DFT results

With r2SCAN+rVV10, we obtain for wurtzite AlN with Er on 33.3% of the cation sites (stress-free, one quasi-random Al32Er16N48 cell, uniform polarization reversal through the layered hexagonal structure) (remark: not checked against measurements) a polarization reversal barrier of 202.2 meV per formula unit, an energy offset of the reversed-polarization state from the starting state, without dopant migration of 1.9 meV per formula unit and a Psp (half the switching charge along c) of 107.5 μC/cm².
Calculations on the surface reaction Al(C2H5)2* + RhCl(PF3)2* ⟶ Al(C2H5)2Cl* + Rh(PF3)2* on the Al/Rh-terminated RhAl(110) slab with r2SCAN+rVV10//rev-vdW-DF2 (remark: the same calculation in rev-vdW-DF2 missed its lab check; only an estimate, as no saddle converged) yield an activation energy relative to the separately adsorbed reactants of 0.56 eV.
With r2SCAN+rVV10, we obtain for antipolar orthorhombic (Pbca) ZrO2 with Mo on 6.25% of the cation sites and charge-compensating vacancies on 3.12% of the cation sites (zero pressure, one Zr29Mo2O64 SQS) (remark: not checked against measurements) an E − E_Pca2_1 of -5.6 meV per formula unit.
Calculations on the band of the O-H stretch of weakly hydrogen-bonded OH bonded to Si (the higher in wavenumber of 2 such; one mode per cell) at the reacting site after the step Hf-O-H* + ZrCl4 → Hf-O-ZrCl3* + HCl (earlier: HfCl4 binds at O-H and loses Cl as HCl, then H2O replaces the grafted group's Cl with OH, releasing HCl (three times)) on α-cristobalite SiO2(101) surface with 4.9 single silanol groups per nm² (A_cell = 1.6 nm²) with r2SCAN+rVV10 (remark: the product may have lower forms) yield an average length of the stretching bonds of 0.968 Å, an interatomic force constant along the bond axis, from the Cartesian Hessian of 46.6 eV/Å² and a H···Cl H-bond distance of 2.42 Å.
Calculations on the gas-phase dissociation NHSiMe3 → (CH3)3SiN + H (parent molecule: trimethylsilylaminyl radical) with PBE0-D3(BJ)//ωB97X-D3(BJ) (remark: not checked against measurements) yield a D_0 of 4.01 eV.
Calculations on Ir(CH3NC(CH3)NCH2)(CO)2 adsorbed on Ir(111) with r2SCAN+rVV10//rev-vdW-DF2 (remark: the same calculation in rev-vdW-DF2 missed its lab check) yield an E_form (ref. Ir(s), CH4(g), NH3(g), H2O(g), H2(g)) of 6.51 eV.
With DFT (PBEsol), we obtain for polar orthorhombic (Pca21) Hf0.25Zr0.75O2 with Ce on 3.12% of the cation sites (stress-free, one quasi-random Zr24Hf7CeO64 cell) an average clamped static dielectric constant of 26.1, an εa at fixed strain (static, long axis) of 22.6, a constant-strain static dielectric constant, b-axis component of 28.5 and an εc at fixed strain (static, polar axis) of 27.2.
With DFT (r2SCAN), we obtain for Ga1 N1 (space group P63mc) (wurtzite phase, (11-20) biaxial tension, equal in-plane strains, zero stress normal to the plane) a separation of the gallium–nitrogen neighbours most extended by the load when biaxially strained by 10% of 2.142 Å and a separation of the gallium–nitrogen neighbours most extended by the load when biaxially strained by 12% of 2.195 Å.
Calculations on the reaction SiF* → F* + Si* on Si-terminated hexagonal MoSi2(10-11) with harmonic transition-state theory on RPBE//rev-vdW-DF2 yield a decadic logarithm of the forward rate coefficient in s⁻¹ at 200 °C of 1.0, a decadic logarithm of the forward rate coefficient in s⁻¹ at 300 °C of 3.0, a decadic logarithm of the forward rate coefficient in s⁻¹ at 400 °C of 4.5 and a lg(k_rev/s⁻¹) at 300 °C, site-normalised, unit coverages of 4.1.
Calculations on gaseous CuCp(CNMe) (name: (cyclopentadienyl)(methyl isocyanide)copper) with binary-encounter-Bethe (BEB) theory on Hartree-Fock orbitals with an ωB97M-V threshold (remark: not checked against measurements; Hartree-Fock's electronic state may differ from DFT's) yield a total electron-impact ionization cross section at 8 eV of 0.431 Å², a total electron-impact ionization cross section at 10 eV of 1.41 Å², a total electron-impact ionization cross section at 12 eV of 2.26 Å², a total electron-impact ionization cross section at 15 eV of 3.84 Å², a total electron-impact ionization cross section at 20 eV of 7.15 Å² and a total electron-impact ionization cross section at 30 eV of 12.7 Å².
With scalar-relativistic MP2, we obtain for a two-atom system of uncharged V and Fe in free space (lowest state found, impact parameter b = 0, vs. Ecm) (remark: not checked against measurements; far from CCSD(T), as second order isn't enough) an internuclear separation at closest approach for E = 10 eV of 1.137 Å and an internuclear separation at closest approach for E = 30 eV of 1.045 Å.
Calculations on the gas-phase reaction Ti(NMe2)3(OiPr) → Ti(NMe2)3 + OiPr with a collision-limit estimate on CCSD(T)//PBE0-D3(BJ) (remark: not checked against measurements) yield an upper bound on log10(k∞/s⁻¹) at 200 °C of -32.3, an upper bound on log10(k∞/s⁻¹) at 300 °C of -23.3 and an upper bound on log10(k∞/s⁻¹) at 400 °C of -16.9.